DFT results

Formula & Symmetry & Case & Functional & Remark & Result \\
\hline
gaseous Ni(NH2)⁻ & - & triplet, anion of: amidonickel & r2SCAN-D4//ωB97X-D3(BJ) & the singlet is spin-contaminated, so the true gap is probably about twice this; a ground state's spin is unsure & singlet–triplet electronic energy gap (E$_S$ − E$_T$) 0.20 eV \\
wurtzite GaN doped with 16.7% Lu on the cation sites & - & (0001) monodomain film, in-plane biaxial strain +3%, a single quasi-random Ga$_{40}$Lu$_8$N$_{48}$ configuration & LDA & not checked against measurements & piezoelectric tensor component e$_{33}$ 2.00 C m⁻²; piezoelectric tensor component e$_{31}$ -0.36 C m⁻²; piezoelectric tensor component e$_{15}$ -0.15 C m⁻²; clamped-film piezoelectric coefficient e$_{31}$,f -1.22 C m⁻² \\
α-quartz SiO2 & P3221 & C on O's site next to Ga on Si's site, charge 0, spin 1/2, about C1 symmetry, nucleus: Si with 4 O at 1.61 to 1.64 Å, 2.91 Å from the atom with the most spin & PBEsol on HSE06 geometries & - & Voronoi spin population of the atom 0.013 electrons \\
a-InGaZnO (In:Ga:Zn = 1:2:1) & - & O atom (bonded to 3 In; 3.55 Å from the defect) at an O vacancy holding one H (charge -1; as H on metal; the missing O was bonded to 1 In, 2 Ga and 1 Zn; nearest metals Ga at 1.6 Å, In at 1.8 Å, Ga at 2.1 Å, Zn at 2.6 Å and Zn at 3.6 Å) & r2SCAN & not checked against measurements; a learned potential made the glass; metals trap two of the electrons, and in HSE06 such forms are almost never as stable as charge +1; without the cell's charged background, about 0.2 eV higher per unit of positive charge; with the core hole its sign may differ & O 1s binding energy shift in the initial-state approximation, relative to the O mean in the pristine film -0.58 eV; initial-state ΔBE(O 1s) vs. the same atom without the defect -0.44 eV \\
a-InGaZnO (In:Ga:Zn = 1:3:2) & - & O atom (bonded to 1 Ga and 2 Zn at 1.81 to 1.92 Å), quenched, defect-free, sample ID 7 & r2SCAN with semicore states & such values missed their lab check; a learned potential made the glass & ¹⁷O QCC (C_Q) 5.74 MHz \\
gas-phase dissociative attachment (e + Mo(NH$_2$)$_4$ → NH$_2$ + Mo(NH$_2$)$_3$⁻) & - & - & PBE0-D3(BJ)//ωB97X-D3(BJ) & not checked against measurements & thermochemical threshold at 0 K 2.66 eV \\
S substituting for Si at the coincidence interface of C54 TiSi2(001) with Ta-terminated WC-type TaN(0001) & - & one solute in every 1.38 nm², 7:19 surface cells coincident, 4.2° twist, TaN lattice strained by -1.2% and -1.8%, axes ordered from a (shortest) to c (longest) & r2SCAN & this method missed its lab check; an idealized interface, with no sites tried inside the TaN; the host has moments that may be an artifact; the conductor would break within itself first & change in ideal work of separation per segregant atom, Rice-Wang thermodynamic model, segregant on the TaN fracture surface (negative if embrittling) -1.89 eV; areal change in work of separation caused by the solute (negative if embrittling), solute on the TaN fracture surface -0.22 J/m^2 \\
cubic Y$_2$O$_3$ & Ia$\bar{3}$ & point defect Ba$_\text{Y}$, at the 8a Wyckoff position, CN = 6 (O), d$_{avg}$ = 2.28 Å, Δμ$_i$ = 0 for all exchanged species, referenced to the pure elements & rev-vdW-DF2 with HSE06 band edges & not converged with the cell's size; not checked against measurements & defect formation energy with E$_F$ halfway between the VBM and CBM 3.69 eV; equilibrium charge state for a mid-gap Fermi level -1 e \\